According to detailed balance with unit sticking on rev-vdW-DF2, CH2NH(ads) on the mixed Sc–Si termination of ScSi(010) (unit cell edges c < a < b) (remark: this method missed its lab check on binding energies) has a log10 k_des (s⁻¹) at 200 °C of -1.7, a log10 k_des (s⁻¹) at 300 °C of 1.5 and a log10 k_des (s⁻¹) at 400 °C of 3.7.
According to detailed balance with unit sticking on optB88-vdW//rev-vdW-DF2, adsorbed AlH2I on Al-terminated RuAl(100) (remark: the same calculation in rev-vdW-DF2 missed its lab check on binding energies) has a log10 k_des (s⁻¹) at 200 °C of -8.8, a log10 k_des (s⁻¹) at 300 °C of -4.2 and a log10 k_des (s⁻¹) at 400 °C of -1.0.
According to detailed balance with unit sticking on optB88-vdW//rev-vdW-DF2, CH3OH on Si-terminated hexagonal MoSi2(10-11) (remark: the same calculation in rev-vdW-DF2 missed its lab check on binding energies) has a log10 k_des (s⁻¹) at 200 °C of 10.4, a log10 k_des (s⁻¹) at 300 °C of 11.4 and a log10 k_des (s⁻¹) at 400 °C of 12.0.
At the detailed balance with unit sticking on rev-vdW-DF2 level, CH4 adsorbed on Mo(321) (remark: this method missed its lab check on binding energies) shows a log10 k_des (s⁻¹) at 200 °C of 11.7, a log10 k_des (s⁻¹) at 300 °C of 12.0 and a log10 k_des (s⁻¹) at 400 °C of 12.2.
According to detailed balance with unit sticking on r2SCAN+rVV10//rev-vdW-DF2, AlH2(Me-amd) on Ru(0001) (Me-amd: N,N'-dimethylacetamidinate) (remark: the same calculation in rev-vdW-DF2 missed its lab check on binding energies; some starts fell apart, so it may be short-lived) has a log10 k_des (s⁻¹) at 200 °C of -25.4, a log10 k_des (s⁻¹) at 300 °C of -18.0 and a log10 k_des (s⁻¹) at 400 °C of -12.8.
At the detailed balance with unit sticking on rev-vdW-DF2 level, CF2O adsorbed on the Cu(111) surface (remark: this method missed its lab check on binding energies) shows a log10 k_des (s⁻¹) at 200 °C of 13.6, a log10 k_des (s⁻¹) at 300 °C of 13.7 and a log10 k_des (s⁻¹) at 400 °C of 13.7.
According to detailed balance with unit sticking on r2SCAN+rVV10//rev-vdW-DF2, IrF6 adsorbed on Ir(111) (remark: the same calculation in rev-vdW-DF2 missed its lab check on binding energies) has a log10 k_des (s⁻¹) at 200 °C of -14.3, a log10 k_des (s⁻¹) at 300 °C of -9.1 and a log10 k_des (s⁻¹) at 400 °C of -5.5.
At the detailed balance with unit sticking on optB88-vdW//rev-vdW-DF2 level, CH2CO adsorbed on Si-terminated IrSi(011) (axes b < a < c) (remark: the same calculation in rev-vdW-DF2 missed its lab check on binding energies) shows a log10 k_des (s⁻¹) at 200 °C of -1.2, a log10 k_des (s⁻¹) at 300 °C of 2.2 and a log10 k_des (s⁻¹) at 400 °C of 4.6.